Simulation summary

## CsIF in I4/mmm
HSE06 hybrid DFT results
volume: 35.3 Å^3/atom

## CuInSb in Fmmm
vdW-DF-C09 results
volume: 20.8 Å^3/atom